Computed values

[HSE06] Cs2Au2Sn (I41/amd): calculated energy band gap = 0.81 eV
[r2SCAN] Co4Si7 (R-3m, #166), (01-12) face, spin polarization neglected: surface energy γ = 1.73 J/m²